DFT results

Within r²SCAN, MgLu₂IrO₆ (space group R3̄) (remark: doubtful: the run may have ended in a false, metastable or unconverged electronic or spin state) is found to have a lowest q = 0 optical phonon frequency ν_opt (minus sign if imaginary) of -665.8 cm⁻¹.